Simulation summary

4H-SiC (space group P63mc), interstitial Li, 4H polytype, charge +1, no free-carrier scattering, 1e20 defects/cm³, averaged over directions / r²SCAN + T-matrix and Boltzmann transport (remark: this method missed its lab check on dopants that give free carriers; the defect's scattering is probably a little low) / reduction of the lattice thermal conductivity at 300 K 18 % / added thermal resistivity at 300 K 0.50 m K/kW
clean (100) surface of TiN, reaction [C5H7O2]* + MoOCl4 → Cl* + [C5H7O2]MoOCl3* at a full inhibitor layer of acetylacetone (enol) (bound by Hacac → C5H7O2* + ½ H2; 3.4 per nm²), 1.78 nm² surface unit cell, gas-phase pressure of 10 Pa / transition-state theory on r²SCAN+rVV10 (remark: not checked against measurements; each molecule is taken to wait as the bound ion; from a constrained structure, not a true saddle; in the adsorbed product the ligand only bridges to the surface; its electronic state is in doubt; the adsorbed precursor is ionized, so this holds only at about one per cell; the product can fall back, so it assumes a further step that takes 1 s; the top may be a constrained point on the way into the layer; with estimated vibrations) / log10 of the net rate per site in s⁻¹, ignoring competing reactions (250 °C) -22.1 / log10 of the net rate per site in s⁻¹, ignoring competing reactions (400 °C) -17.5 / log10 of the net rate per site in s⁻¹, ignoring competing reactions (550 °C) -14.7
wurtzite AlN, B_N defect, q = +4, B relaxed into a vacancy–B_i-like complex, phonon–electron scattering omitted, n_def = 1 × 10^20 cm^-3, directional avg. / HSE06 (partly with r²SCAN force constants) + T-matrix and Boltzmann transport (remark: the same calculation in r2SCAN missed its lab check on dopants that give free carriers; the defect's scattering is probably a little low) / reduction of the lattice thermal conductivity at 300 K 65 % / added thermal resistivity at 300 K 5.4 m K/kW
amorphous HfO2, one He atom, at one cell's lowest site, centred 2.14 Å from the nearest atom of the undisturbed glass, closest contact He to O 2.25 Å, at rest / r²SCAN+rVV10 (remark: a learned potential made the glass) / Bader charge of He -0.03 e / largest displacement of an atom of the glass 0.12 Å / strain energy of the glass 0.05 eV
reaction Al(dmap)(CH3)* → Al(CH3)* + dmap* on Al-terminated θ-CuAl2(001), dmap: 1-dimethylamino-2-propoxide / RPBE//rev-vdW-DF2 (remark: this method puts whole depositions too far uphill) / reaction energy (each species adsorbed separately) 0.35 eV
4H-Ag (space group P63/mmc) / r2SCAN meta-GGA (remark: not checked against measurements) / ballistic conductance per area (across the (0001) plane) 0.851 ×10¹⁵ S/m² / ballistic conductance per area (across the (10-10) plane) 0.856 ×10¹⁵ S/m² / ballistic conductance per area (across the (11-20) plane) 0.911 ×10¹⁵ S/m² / ballistic conductance per area (across the (10-11) plane) 0.859 ×10¹⁵ S/m² / ballistic conductance per area (mean over all planes) 0.872 ×10¹⁵ S/m²
perovskite CaTiO3 with 1 Ta for Ti and 1 N for O in 8 formula units, lowest arrangement found, stress-free, space group P1 / DD-PBE0 on r²SCAN+rVV10 geometries (remark: not checked against measurements) / calculated band gap 3.3 eV
Cu (space group Fm-3m), Ru-C pair (Ru on Cu's site and interstitial C), 108-site supercell / RPBE on rescaled r²SCAN geometries (remark: not checked against measurements) / binding energy (of the most stable configuration found, positive if they attract) 1.059 eV
gaseous FeCl / PBE0-D3(BJ) (remark: a ground state's spin is unsure) / energy of the sextet relative to the quartet -18.0 kJ/mol
AlH3* → AlH2* + H* on Al/Ir-terminated IrAl(110) / r²SCAN+rVV10//rev-vdW-DF2 (remark: this method puts whole depositions too far uphill; a bond is so stretched that an adsorbate may be little more than its pieces) / reaction energy (each species adsorbed separately) -0.19 eV
amorphous In-Ga-Zn oxide (In:Ga:Zn = 4:1:1), O atom (neighbours Zn at 1.91 Å (which has 4 O), In at 2.10 Å (6 O), In at 2.24 Å (5 O), In at 2.36 Å (6 O); 3.84 Å from the defect) at an O vacancy holding one H (charge -1; as H on metal; the missing O was bonded to 2 In and 2 Ga; nearest metals Ga at 1.8 Å, Ga at 2.2 Å, In at 2.3 Å, In at 2.3 Å and Ga at 3.4 Å) / r2SCAN meta-GGA (remark: not checked against measurements; a learned potential made the glass; the structure isn't a minimum in HSE06; it may ionize in a larger cell; metals trap two of the electrons, and in HSE06 such forms are almost never as stable as charge +1; without the cell's charged background, about 0.2 eV higher per unit of positive charge; with the core hole its sign may differ) / initial-state O 1s binding-energy shift (relative to its element's mean in the defect-free film) 0.05 eV / initial-state O 1s binding-energy shift (relative to the same atom without the defect) -0.62 eV
polar o-phase (Pca21) ZrO2 (001) film with 6 layers of metal ions and vacuum on both sides, 2 H2O added per 27 Å² cell on each of the two surfaces, polar c axis, (+) and (−) faces those of the as-cut slab / r²SCAN+rVV10 (remark: not checked against measurements; the film left that phase as it relaxed, and what it became depends on the search; sensitive to the arrangement of H) / vacuum level at the polarization's positive face minus that at its negative face -0.34 eV